First-principles data

[DD-RSH-CAM] aluminum monoselenide (AlSe) (P6_3mc): calculated widest DOS gap near the Fermi level E_F = 2.261 eV, calculated ε(lowest unoccupied) − ε(highest occupied) = 2.261 eV
[SCAN0] anticotunnite lithium oxide, phosphorus at the oxygen position (P_O), 1 in 16: calculated widest DOS gap near the Fermi level E_F = 4.035 eV, calculated ε(lowest unoccupied) − ε(highest occupied) = 2.862 eV, cell spin magnetic moment = 1 Bohr magnetons, largest atomic spin magnetic moment = 0.348 Bohr magnetons; vs observed: undoped Li2O (Fm-3m): band gap = 8.0 eV (single crystal)
[r²SCAN+rVV10] Cd2Rb2SSe2 (C2/m), neutral cadmium-site vacancy (V_Cd), 28-atom cell: cell spin magnetic moment = 1.951 Bohr magnetons, largest atomic spin magnetic moment = 0.408 Bohr magnetons
[HISS] TiZrGe2O8 (100) (Cmm2), 9.6 Å film: calculated band gap E_g = 3.6 eV